Relaxed structures from a DFT study of Mn on Ga's site at the Ga core of the Lomer edge dislocation in GaAs (F-43m)

They can include metastable forms and reference structures, such as a clean host or a free molecule. Learned potentials proposed many of the starting structures, and made any amorphous part.

The defect in the dipole's cell (As280Ga279Mn, charge +2, net moment 4 μB), relaxed in r2SCAN:
560
Lattice="19.9079 -20.1493 -2.0116 19.9108 20.1493 1.9971 0 0 16.0337" pbc="T T T"
Ga 19.954 -18.006 -0.007
As 22.05 -16.563 -0.01
As 18.077 -16.517 -0.009
Ga 20.441 -12.251 -0.009
Ga 24.433 -12.275 -0.01
Ga 16.546 -12.151 -0.008
Ga 12.633 -11.992 -0.004
As 26.509 -10.873 -0.011
As 18.529 -10.758 -0.007
As 22.451 -10.811 -0.01
As 10.615 -10.689 -0.003
As 14.638 -10.689 -0.007
Ga 8.637 -6.733 0.02
Ga 12.601 -6.74 0.023
Ga 16.494 -6.572 -0.009
Ga 20.365 -6.481 -0.01
Ga 24.375 -6.466 -0.011
Ga 28.467 -6.37 -0.011
Ga 32.584 -6.371 -0.012
As 10.623 -5.425 0.049
As 6.758 -5.24 0
As 14.475 -5.241 -0.001
As 18.343 -5.041 -0.009
As 22.309 -5.027 -0.009
As 26.351 -4.973 -0.011
As 34.699 -4.973 -0.013
As 30.525 -4.851 -0.011
Ga 8.805 -1.454 0.016
Ga 12.424 -1.452 0.023
Ga 5.498 -0.837 0
Ga 15.735 -0.837 -0.002
Ga 1.536 -0.749 -0.001
Ga 19.696 -0.749 -0.007
Ga 23.725 -0.702 -0.009
Ga 37.326 -0.702 -0.014
Ga 27.818 -0.624 -0.011
Ga 33.233 -0.624 -0.013
As 19.555 -19.404 1.996
Ga 18.294 -15.102 1.996
Ga 22.26 -15.137 1.996
As 20.328 -13.674 1.995
As 24.345 -13.727 1.994
As 16.478 -13.527 1.997
Ga 10.616 -9.364 2.009
Ga 14.642 -9.366 2.009
Ga 18.531 -9.365 1.996
Ga 22.455 -9.365 1.994
Ga 26.5 -9.382 1.994
Ga 30.525 -9.385 1.993
As 8.6 -8.058 2.022
As 12.634 -8.062 2.024
As 16.572 -7.939 1.997
As 20.467 -7.901 1.995
As 24.46 -7.924 1.994
As 28.51 -7.866 1.993
Ga 10.617 -4.126 2.017
Ga 6.806 -3.896 2.014
Ga 14.426 -3.896 2.012
Ga 18.172 -3.639 2
Ga 22.131 -3.6 1.996
Ga 26.22 -3.519 1.994
Ga 34.832 -3.519 1.992
Ga 30.526 -3.359 1.993
As 5.117 -2.216 2.013
As 16.115 -2.216 2.01
As 20.046 -2.149 1.998
As 24.054 -2.119 1.995
As 36.996 -2.119 1.99
As 28.222 -2.025 1.993
As 32.829 -2.025 1.991
Ga 4.064 2.107 2.011
Ga 17.169 2.107 2.006
Ga 21.187 2.143 1.996
Ga 25.126 2.199 1.995
Ga 35.926 2.2 1.989
Ga 28.792 2.675 1.993
Ga 32.259 2.675 1.992
As 10.616 3.152 2.013
As 6.25 3.488 2.004
As 14.982 3.487 2.003
As 19.09 3.586 1.996
As 23.064 3.632 1.995
As 26.768 3.925 1.993
As 34.283 3.925 1.991
As 30.525 4.272 1.993
Ga 8.602 7.742 2.003
Ga 12.632 7.742 2.002
Ga 16.708 7.874 1.998
Ga 20.701 7.898 1.996
Ga 24.595 7.998 1.993
Ga 28.509 8.157 1.994
As 10.617 9.26 2.001
As 14.632 9.276 1.999
As 18.69 9.338 1.997
As 22.612 9.392 1.994
As 26.504 9.461 1.993
Ga 24.651 13.578 1.991
Ga 16.769 13.683 1.998
Ga 20.778 13.668 1.995
As 18.834 15.122 1.996
As 22.8 15.108 1.995
As 8.815 -2.571 2.102
As 12.417 -2.571 2.107
Ga 8.211 1.963 2.058
Ga 13.021 1.962 2.057
Ga 19.951 -18.005 4.001
As 22.044 -16.56 4
As 18.074 -16.516 4
Ga 20.441 -12.25 4
Ga 24.431 -12.272 3.998
Ga 16.554 -12.16 4.006
Ga 12.634 -11.997 4.007
As 26.508 -10.871 3.998
As 18.53 -10.757 4.001
As 22.45 -10.808 3.998
As 10.615 -10.697 4.013
As 14.645 -10.702 4.012
Ga 8.629 -6.702 4.012
Ga 12.602 -6.702 4.011
Ga 16.507 -6.578 4.004
Ga 20.372 -6.482 4.001
Ga 24.378 -6.466 3.998
Ga 28.468 -6.37 3.997
Ga 32.583 -6.37 3.996
As 10.615 -5.389 4.043
As 6.728 -5.241 4.02
As 14.503 -5.241 4.019
As 18.355 -5.044 4.005
As 22.316 -5.028 4
As 26.354 -4.972 3.998
As 34.696 -4.972 3.996
As 30.525 -4.85 3.997
Ga 5.537 -0.817 4.019
Ga 15.693 -0.816 4.015
Ga 1.535 -0.744 4.009
Ga 19.697 -0.744 4.003
Ga 23.728 -0.702 4
Ga 37.323 -0.701 3.994
Ga 27.819 -0.624 3.998
Ga 33.232 -0.624 3.996
As 7.733 0.552 4.02
As 13.497 0.553 4.019
As 3.674 0.703 4.01
As 17.558 0.703 4.004
As 21.585 0.745 4
As 25.621 0.813 3.999
As 35.431 0.814 3.994
As 29.282 1.339 3.997
As 31.769 1.339 3.996
Ga 10.616 4.678 4.023
Ga 6.405 4.934 4.011
Ga 14.828 4.933 4.009
Ga 18.882 5.012 4.001
Ga 22.848 5.047 3.999
Ga 26.677 5.296 3.998
Ga 34.374 5.295 3.996
Ga 30.526 5.569 3.997
As 8.58 6.237 4.008
As 12.653 6.237 4.007
As 16.796 6.421 4.003
As 20.813 6.475 4
As 24.663 6.623 3.997
As 28.515 6.826 3.998
As 32.537 6.826 3.997
Ga 14.643 10.767 4.003
Ga 18.688 10.783 4.001
Ga 22.612 10.785 3.998
Ga 26.503 10.786 4.007
As 16.682 12.225 4.002
As 20.675 12.248 4
As 24.57 12.211 3.997
As 12.632 12.284 4.004
Ga 19.011 16.549 4.002
Ga 22.971 16.51 4.003
As 21.097 18 4.002
Ga 9.401 -1.176 4.063
Ga 11.83 -1.175 4.066
As 19.555 -19.404 6.005
Ga 18.297 -15.105 6.007
Ga 22.259 -15.136 6.005
As 20.328 -13.672 6.005
As 24.343 -13.725 6.002
As 16.481 -13.533 6.009
Ga 10.615 -9.35 6.011
Ga 14.633 -9.35 6.009
Ga 18.532 -9.366 6.007
Ga 22.456 -9.365 6.004
Ga 26.5 -9.381 6.002
Ga 30.525 -9.384 6.001
As 8.603 -8.037 6.014
As 12.627 -8.036 6.014
As 16.576 -7.94 6.01
As 20.468 -7.902 6.006
As 24.461 -7.924 6.003
As 28.51 -7.865 6.002
Ga 10.615 -4.027 6.016
Ga 6.837 -3.862 6.014
Ga 14.395 -3.861 6.013
Ga 18.168 -3.629 6.007
Ga 22.133 -3.598 6.004
Ga 26.221 -3.519 6.002
Ga 34.83 -3.519 6
Ga 30.526 -3.358 6.001
As 8.79 -2.513 6.013
As 12.441 -2.514 6.015
As 5.116 -2.214 6.014
As 16.115 -2.213 6.011
As 20.049 -2.148 6.006
As 24.057 -2.118 6.004
As 36.993 -2.118 5.999
As 28.223 -2.024 6.002
As 32.828 -2.024 6
Ga 8.187 1.944 6.022
Ga 13.044 1.945 6.021
Ga 4.055 2.109 6.014
Ga 17.178 2.109 6.009
Ga 21.19 2.145 6.005
Ga 25.127 2.199 6.004
Ga 35.925 2.199 5.998
Ga 28.792 2.675 6.002
Ga 32.259 2.675 6.001
As 10.616 3.132 6.012
As 6.24 3.485 6.01
As 14.992 3.484 6.009
As 19.097 3.589 6.006
As 23.066 3.633 6.004
As 26.768 3.924 6.002
As 34.283 3.924 6
As 30.525 4.271 6.001
Ga 8.6 7.744 6.011
Ga 12.633 7.744 6.01
Ga 16.71 7.876 6.007
Ga 20.701 7.898 6.004
Ga 24.588 7.991 6.006
Ga 28.507 8.152 6.005
As 10.617 9.261 6.009
As 14.633 9.278 6.008
As 18.691 9.34 6.006
As 22.611 9.392 6.003
As 26.497 9.449 6.01
Ga 24.635 13.571 6.005
Ga 16.765 13.683 6.007
Ga 20.77 13.667 6.006
As 18.826 15.121 6.006
As 22.787 15.105 6.008
Ga 19.953 -18.006 8.01
As 22.045 -16.562 8.009
As 18.076 -16.518 8.011
Ga 24.433 -12.273 8.007
Ga 16.551 -12.156 8.01
Ga 20.441 -12.249 8.01
Ga 12.634 -11.996 8.011
As 26.508 -10.871 8.006
As 18.529 -10.756 8.012
As 22.451 -10.809 8.008
As 10.615 -10.697 8.008
As 14.642 -10.696 8.009
Ga 8.63 -6.689 8.011
Ga 12.6 -6.688 8.011
Ga 16.497 -6.567 8.012
Ga 20.369 -6.479 8.009
Ga 24.377 -6.465 8.007
Ga 28.468 -6.369 8.006
Ga 32.583 -6.369 8.005
As 10.614 -5.378 7.991
As 6.732 -5.228 8.014
As 14.498 -5.227 8.013
As 18.352 -5.041 8.01
As 22.315 -5.027 8.009
As 26.354 -4.972 8.007
As 34.696 -4.972 8.005
As 30.525 -4.85 8.006
Ga 9.398 -1.215 8.002
Ga 11.831 -1.215 8.004
Ga 5.548 -0.812 8.012
Ga 15.682 -0.811 8.009
Ga 1.538 -0.742 8.015
Ga 19.694 -0.742 8.009
Ga 23.728 -0.701 8.008
Ga 37.323 -0.701 8.003
Ga 27.819 -0.624 8.007
Ga 33.232 -0.623 8.005
As 7.747 0.544 8.01
As 13.483 0.544 8.008
As 3.676 0.701 8.015
As 17.555 0.701 8.009
As 21.584 0.745 8.009
As 25.621 0.813 8.009
As 35.43 0.814 8.003
As 29.282 1.339 8.006
As 31.768 1.339 8.005
Ga 10.616 4.669 8.01
Ga 6.402 4.935 8.01
Ga 14.83 4.933 8.009
Ga 18.882 5.013 8.011
Ga 22.845 5.044 8.01
Ga 26.675 5.292 8.007
Ga 34.376 5.292 8.005
Ga 30.526 5.565 8.006
As 8.58 6.235 8.012
As 12.652 6.234 8.011
As 16.797 6.422 8.011
As 20.813 6.476 8.01
As 24.66 6.617 8.009
As 28.513 6.82 8.008
As 32.538 6.821 8.006
Ga 14.642 10.768 8.012
Ga 18.686 10.783 8.011
Ga 22.609 10.783 8.009
Ga 26.509 10.799 8.008
As 16.681 12.225 8.011
As 20.673 12.247 8.01
As 24.565 12.209 8.01
As 12.632 12.284 8.012
Ga 22.974 16.52 8.01
Ga 19.01 16.551 8.01
As 21.093 18.001 8.009
As 19.559 -19.407 10.015
Ga 18.294 -15.101 10.014
Ga 22.26 -15.136 10.012
As 20.328 -13.673 10.013
As 24.346 -13.729 10.011
As 16.477 -13.527 10.017
Ga 10.615 -9.357 10.008
Ga 14.633 -9.354 10.01
Ga 18.527 -9.362 10.016
Ga 22.453 -9.364 10.013
Ga 26.499 -9.382 10.011
Ga 30.525 -9.385 10.009
As 8.603 -8.048 10
As 12.626 -8.047 10
As 16.57 -7.935 10.016
As 20.465 -7.9 10.014
As 24.459 -7.924 10.012
As 28.509 -7.866 10.01
Ga 10.614 -4.041 9.975
Ga 6.84 -3.859 10.012
Ga 14.39 -3.858 10.012
Ga 18.163 -3.627 10.011
Ga 22.13 -3.597 10.012
Ga 26.22 -3.518 10.011
Ga 34.831 -3.519 10.009
Ga 30.526 -3.358 10.01
As 8.794 -2.515 9.992
As 12.434 -2.516 9.995
As 5.119 -2.212 10.013
As 16.111 -2.212 10.009
As 20.046 -2.148 10.013
As 24.055 -2.118 10.012
As 36.995 -2.118 10.007
As 28.222 -2.024 10.011
As 32.829 -2.024 10.009
Ga 8.185 1.953 9.991
Ga 13.045 1.95 9.992
Ga 4.056 2.106 10.016
Ga 17.175 2.106 10.011
Ga 21.188 2.143 10.014
Ga 25.126 2.198 10.014
Ga 35.925 2.199 10.008
Ga 28.792 2.674 10.011
Ga 32.259 2.674 10.01
As 10.616 3.134 10.01
As 6.237 3.49 10.012
As 14.993 3.487 10.011
As 19.094 3.587 10.015
As 23.065 3.631 10.015
As 26.767 3.924 10.013
As 34.283 3.923 10.011
As 30.525 4.27 10.011
Ga 8.6 7.743 10.014
Ga 12.633 7.742 10.013
Ga 16.708 7.875 10.015
Ga 20.701 7.899 10.015
Ga 24.59 7.994 10.011
Ga 28.507 8.153 10.009
As 10.617 9.26 10.016
As 14.632 9.278 10.016
As 18.69 9.339 10.016
As 22.611 9.393 10.014
As 26.499 9.452 10.008
Ga 24.644 13.582 10.012
Ga 16.765 13.684 10.016
Ga 20.772 13.67 10.014
As 18.826 15.122 10.014
As 22.788 15.108 10.013
Ga 9.403 -1.134 11.908
Ga 11.822 -1.138 11.913
Ga 19.954 -18.005 12.016
As 22.049 -16.562 12.016
As 18.076 -16.516 12.018
Ga 24.433 -12.275 12.015
Ga 16.547 -12.151 12.02
Ga 20.44 -12.25 12.017
Ga 12.631 -11.991 12.02
As 26.509 -10.873 12.014
As 18.528 -10.757 12.019
As 22.451 -10.81 12.016
As 10.615 -10.686 12.019
As 14.638 -10.689 12.019
Ga 8.654 -6.708 11.995
Ga 12.574 -6.707 11.996
Ga 16.489 -6.57 12.022
Ga 20.363 -6.479 12.018
Ga 24.373 -6.465 12.016
Ga 28.466 -6.37 12.015
Ga 32.584 -6.37 12.014
As 10.614 -5.363 11.96
As 6.755 -5.242 12.005
As 14.474 -5.241 12.005
As 18.34 -5.04 12.015
As 22.307 -5.027 12.017
As 26.351 -4.972 12.015
As 34.699 -4.973 12.013
As 30.525 -4.851 12.013
Ga 5.545 -0.815 12.006
Ga 15.685 -0.815 12.003
Ga 1.541 -0.744 12.022
Ga 19.69 -0.744 12.015
Ga 23.724 -0.702 12.017
Ga 37.326 -0.701 12.012
Ga 27.817 -0.624 12.016
Ga 33.234 -0.624 12.014
As 7.721 0.571 11.997
As 13.507 0.565 11.998
As 3.677 0.7 12.024
As 17.553 0.699 12.018
As 21.581 0.743 12.019
As 25.619 0.812 12.018
As 35.432 0.812 12.012
As 29.282 1.338 12.016
As 31.769 1.338 12.015
Ga 10.616 4.676 12.002
Ga 6.407 4.931 12.017
Ga 14.826 4.93 12.014
Ga 18.881 5.013 12.017
Ga 22.848 5.048 12.018
Ga 26.677 5.296 12.016
Ga 34.374 5.296 12.014
Ga 30.526 5.569 12.014
As 8.58 6.236 12.018
As 12.652 6.236 12.017
As 16.794 6.42 12.019
As 20.813 6.476 12.019
As 24.663 6.623 12.017
As 28.515 6.826 12.016
As 32.537 6.826 12.014
Ga 14.642 10.767 12.02
Ga 18.688 10.784 12.02
Ga 22.613 10.787 12.018
Ga 26.508 10.794 12.01
As 16.682 12.225 12.02
As 20.675 12.249 12.018
As 24.571 12.213 12.016
As 12.632 12.284 12.021
Ga 22.978 16.521 12.015
Ga 19.012 16.552 12.018
As 21.096 18.001 12.016
As 8.921 -2.5 13.927
As 12.3 -2.505 13.938
As 19.559 -19.405 14.02
Ga 18.295 -15.101 14.022
Ga 22.261 -15.137 14.021
As 20.329 -13.674 14.021
As 24.348 -13.731 14.019
As 16.477 -13.527 14.023
Ga 10.616 -9.351 14.026
Ga 18.528 -9.365 14.023
Ga 22.454 -9.366 14.02
Ga 26.499 -9.383 14.019
Ga 30.525 -9.386 14.018
Ga 14.622 -9.345 14.021
As 8.614 -8.025 14.019
As 12.618 -8.026 14.019
As 16.569 -7.939 14.023
As 20.465 -7.902 14.021
As 24.459 -7.925 14.019
As 28.509 -7.866 14.018
Mn 10.607 -4.182 14.047
Ga 6.919 -3.908 14.016
Ga 14.307 -3.909 14.016
Ga 18.12 -3.64 14.019
Ga 22.109 -3.599 14.021
Ga 26.212 -3.52 14.019
Ga 34.839 -3.52 14.017
Ga 30.526 -3.361 14.018
As 5.201 -2.228 14.015
As 16.027 -2.228 14.012
As 20.006 -2.153 14.02
As 24.039 -2.12 14.021
As 37.01 -2.12 14.016
As 28.217 -2.026 14.019
As 32.833 -2.026 14.017
Ga 8.213 1.956 13.977
Ga 13.019 1.956 13.975
Ga 4.063 2.11 14.018
Ga 17.169 2.109 14.013
Ga 21.186 2.144 14.02
Ga 25.126 2.2 14.021
Ga 35.926 2.2 14.016
Ga 28.792 2.675 14.019
Ga 32.259 2.675 14.018
As 10.616 3.15 14.014
As 6.253 3.485 14.025
As 14.979 3.484 14.023
As 19.09 3.588 14.022
As 23.064 3.633 14.022
As 26.768 3.925 14.02
As 34.283 3.925 14.018
As 30.525 4.271 14.019
Ga 8.602 7.742 14.023
Ga 12.632 7.742 14.022
Ga 16.708 7.874 14.023
Ga 20.702 7.899 14.022
Ga 24.595 7.998 14.021
Ga 28.51 8.158 14.019
As 10.617 9.26 14.024
As 14.632 9.276 14.024
As 18.69 9.338 14.023
As 22.613 9.393 14.021
As 26.503 9.46 14.019
Ga 24.652 13.579 14.022
Ga 16.769 13.684 14.024
Ga 20.778 13.669 14.023
As 18.833 15.123 14.022
As 22.799 15.108 14.018
As 7.721 0.634 16.038
As 13.512 0.634 16.037
As 3.669 0.712 16.029
As 17.563 0.712 16.024
As 21.581 0.744 16.024
As 25.619 0.812 16.025
As 35.433 0.813 16.019
As 29.282 1.339 16.023
As 31.769 1.339 16.022
Ga 10.616 4.676 16.03
Ga 6.411 4.931 16.031
Ga 14.821 4.93 16.029
Ga 18.88 5.012 16.026
Ga 22.847 5.048 16.025
Ga 26.678 5.297 16.024
Ga 34.374 5.296 16.021
Ga 30.526 5.569 16.023
As 8.582 6.236 16.03
As 12.65 6.236 16.029
As 16.792 6.418 16.027
As 20.812 6.475 16.026
As 24.663 6.622 16.024
As 28.515 6.827 16.023
As 32.537 6.828 16.021
Ga 14.642 10.766 16.028
Ga 18.688 10.783 16.027
Ga 22.614 10.784 16.025
Ga 26.52 10.805 16.022
As 16.683 12.224 16.028
As 20.676 12.247 16.025
As 24.573 12.211 16.023
As 12.632 12.283 16.029
Ga 23.019 16.509 16.022
Ga 19.032 16.55 16.026
As 21.134 17.997 16.024
